[r2SCAN+rVV10] Hf0.5Zr0.5O2 in the tetragonal P42/nmc phase with 6.25% yttrium and 3.12% tungsten substitution on the cation sublattice, stress-free, one quasi-random Zr15Hf14Y2WO64 cell (remark: not checked against measurements): shortest edge of the pseudocubic cell = 5.080 Å, middle edge of the pseudocubic cell = 5.098 Å, longest edge of the pseudocubic cell = 5.185 Å